First-principles data

RPBE predicts that one adsorbed Mn atom on an Ag(111) substrate (prior to any reaction with the substrate) (remark: the same calculation in r2SCAN+rVV10 missed its lab check) has a binding energy against the free atom (positive if bound) of 1.41 eV.

r2SCAN+rVV10 gives Fe/RuO2(110) (single adatom, bare surface) (prior to any reaction with the substrate) (remark: this method missed its lab check; the slab's magnetism may be an artefact) a binding energy against the free atom (positive if bound) of 4.16 eV.